AM05 predicts that ordered CoPt4Zn0.5Cd0.5 [I4/mmm] has a net magnetization of 0.5 μB/atom.
SevenNet-0 (machine-learned potential) predicts that Ni2PdPt [P4/mmm] has a G_Hill of 58.26 GPa, a Hill-averaged Young's modulus of 159.7 GPa, a second-order elastic constant C11 of 257.8 GPa, a second-order elastic constant C12 of 175.1 GPa, a second-order elastic constant C13 of 192.2 GPa and a second-order elastic constant C33 of 221.3 GPa.
r2SCAN gives ordered TlCd0.5Zn0.5F3 [Fm-3m] a calculated electronic band gap of 4.5 eV.
r2SCAN predicts that KBC [P-6m2] has a cell volume per atom of 12 Å^3/atom.
r2SCAN predicts that CaCdOS [P6_3mc] has a low-frequency dielectric constant of 11.
PBEsol gives MgO4Ru [P2/c] a heat of formation of -1.5 eV/atom.
HISS predicts that NbW3 [Immm] (P = 2 GPa) has a density of electronic states g(E) within roughly 0.2 eV on either side of the Fermi level of 0.291 states/eV per atom and an average electron speed at the Fermi level of 8.979 10⁵ m/s.
r2SCAN predicts that MoRh2Zn [Pmmm] has a density of electronic states g(E) within roughly 0.2 eV on either side of the Fermi level of 0.639 states/eV per atom, an average electron speed at the Fermi level of 4.899 10⁵ m/s, an unscreened plasma energy averaged over polarisation directions of 5.936 eV and a ⟨ρλ⟩ (orientational average) of 8.135 10⁻¹⁶ Ω m².